| compound | space group | system | functional | remark | result |
|---|---|---|---|---|---|
| C<sub>2</sub>H<sub>2</sub>(ads) → CHC(ads) + H(ads) on Mo(110) at an O precoverage of 10.7 nm⁻² | - | slab cell with a surface area of 1.12 nm² | harmonic transition-state theory on RPBE//rev-vdW-DF2 | the layer has a lower arrangement that the search missed; the layer rearranges into a higher form than its reference, and a lower one may exist; any barrier to entering the layer is left out | log10 of the unblocked reaction probability per gas-surface encounter at 300 °C (no blocking by the layer) 0.0 |
| O atom transfer from adsorbed HCO to the Al-terminated RuAl(100) surface, leaving CH* | - | - | optB88-vdW//rev-vdW-DF2 | the same calculation in rev-vdW-DF2 missed its lab check | activation energy from the adsorbed reactant 0.40 eV |
| solid Mo(C5H5)(CF3)(CO)3 (CF3 has SMILES F[C-](F)F) | - | molecular crystal, space group P1, 1 formula unit per primitive cell | r2SCAN+rVV10//rev-vdW-DF2 | the same calculation in rev-vdW-DF2 missed its lab check on differences between like compounds | vibrationless sublimation energy Δ<sub>sub</sub>E at 0 K 104.3 kJ mol⁻¹; Δ<sub>sub</sub>H at 298 K 99.3 kJ mol⁻¹ |
| β-ZrF4(-111) | - | reaction Zr(C2H5)* + F* + C2H6(g) → Zr(C2H5)2* + HF(g) at a top Zr atom (originally bonded to 6 F), 1.80 nm² cell | r2SCAN+rVV10 | not checked against measurements | ΔE of ligand uptake 3.00 eV |
| methylated amorphous SiO2 (a model of SiOCH), with 2.8 Si-CH3 and 1.4 OH per nm² | - | hexanethiol adsorbed, 1.45 nm² cell | r2SCAN+rVV10 | one patch of a glass that a learned potential made; the slab may have a lower form | closest approach of the molecule's S to any surface H atom 2.24 Å; Bader charge of the adsorbate 0.05 e |
| polar orthorhombic (Pca21) ZrO<sub>2</sub> with Lu on 12.5% of the cation sites and Ta on 12.5% of the cation sites | - | cell relaxed to zero stress, single Zr<sub>24</sub>Lu<sub>4</sub>Ta<sub>4</sub>O<sub>64</sub> SQS, all units switched together via the tetragonal structure | DFT (PBEsol) | the same calculation in r2SCAN+rVV10 missed its lab check; real films switch at far lower fields | homogeneous-switching coercive field from the path's steepest slope, forward 11.1 MV/cm; intrinsic coercive field from max. dE/dP along the path, backward switching 11.3 MV/cm |
| amorphous TiO<sub>2</sub> surface with an OH density of 4.1 nm⁻² | - | reaction Ru(tmm)(CO)3 → Ru(tmm)(CO)2* + CO (Ru(tmm)(CO)3 = tricarbonyl(trimethylenemethane)ruthenium) at a full inhibitor layer of pyridine (bound by pyridine + H* → C5H6N*; 1.4 per nm²), less one molecule per cell,, in-plane cell area 1.46 nm² | rev-vdW-DF2//r2SCAN+rVV10 | not checked against measurements; an unconfirmed saddle; one patch of a glass that a learned potential made | saddle-point energy relative to the isolated reactants 1.19 eV; activation energy E<sub>a</sub> referenced to the adsorbed state 1.75 eV; E<sub>TS</sub>(inhibited) − E<sub>TS</sub>(uninhibited), each at its best site 0.13 eV |
| bare a-InGaZnO<sub>4</sub> surface | - | C atom (in C6H16NSi; bonded to 3 H and C; one of 4 alike) of reacted SiH3(NiPr2) (split into C6H16NSi (on Ga and O) and H (on Zn)), at a coverage of 0.86/nm² | r2SCAN on r2SCAN+rVV10 geometries | one small patch, and a learned potential made the glass; other products may be lower | net Bader charge of the carbon atom in the ground state 0.01 e; final-state partial charge on C from Bader analysis, including the charge of the core hole -1.10 e; Bader electron gain ΔN of the adsorbate in response to core ionization (overestimates the transferred charge) 0.13; peak-to-peak variation of the initial-state carbon 1s shift among like atoms 0.41 eV |
| O in place of one Si atom 0.3 Å below the Si-terminated C49-TiSi2(021) surface | - | axes a < c < b, O relaxes off the site | RPBE on rescaled rev-vdW-DF2 geometries | the same calculation in rev-vdW-DF2 missed its lab check on pure metals; the real surface would probably be partly covered by its own adatoms | substitution energy ΔE<sub>sub</sub> (O reservoir: H<sub>2</sub>O gas minus H<sub>2</sub>, Si reservoir: solid Si) -0.54 eV; segregation energy relative to the equivalent site 5.1 Å below the surface (negative if this site is favored) -2.91 eV |
| bare β-Ga2O3(010) | - | top Ga atom (originally bonded to 3 O) carrying 2 OCH3 (the surface has 2 H on its O atoms), 1.37 nm² cell | r2SCAN+rVV10 | the surface is metastable, as it has a lower form | q<sub>Bader</sub>(Ga) 1.96 e; total ligand charge from Bader analysis -1.29 e; outward displacement of the Ga atom 0.28 Å; minimum Ga-surface bond length 1.82 Å; number of bonds still linking the Ga atom to the surface 2 |
| amorphous Si3N4 with 4.3 NH2 and 4.3 NH per nm² | - | reaction N-H* + PCl3 → N-PCl2* + HCl, 1.16 nm² cell | rev-vdW-DF2//r2SCAN+rVV10 | r2SCAN+rVV10 missed its lab check on barriers; its edge-sharing tetrahedra may be unusually reactive; one patch of a glass that a learned potential made; the adsorbed molecule has a nearly broken bond; the slab has a lower form | activation energy E<sub>a</sub> referenced to the adsorbed state 0.38 eV |
| 3C-SiC | F-43m | La on Si's site | HSE06 hybrid DFT | a further charge may be stable; not checked against measurements | lowest charge state that is stable -1 e |